Task: estimate the r²SCAN+U result for MgPuF5 (C2/c).
Answer: magnetic moment 0.00 μB per atom

Task: estimate the r2SCAN result for C3O2Ti6 (C2/m, #12).
Answer: incompressibility 213 GPa

Q: What does r2SCAN give for Ba2Ga3Mg5 (Ibam, #72)?
A: The volume per atom is 27.4 Å³/atom.

Q: What does r²SCAN+U give for Na6CoF8 (Fm-3m)?
A: The volume per atom is 12.8 Å³/atom.